Calculated properties

1. monoclinic Al2La4S (C2/m, no. 12): r2SCAN N_5d(EF) of La in states/(eV·La atom) 0.86, N_4f(EF) of La in states/(eV·La atom) 0.080, N_3p(EF) of Al in states/(eV·Al atom) 0.51, N_3p(EF) of S in states/(eV·S atom) 0.043
2. orthorhombic Al2CaZn3 (Cmcm, no. 63): r2SCAN product of resistivity and electron mean free path along the least favourable axis 48.4 ×10⁻¹⁶ Ω m²
3. Na4Ce3ThS8 (R-3m): r2SCAN magnitude of the Ce spin magnetic moment with spin-orbit coupling 1.07 Bohr magnetons, spin contribution to the total magnetic moment with SOC 3.79 μB per formula unit
4. TlUOsO6 (Imma): r2SCAN magnitude of the Os spin magnetic moment with spin-orbit coupling 0.95 Bohr magnetons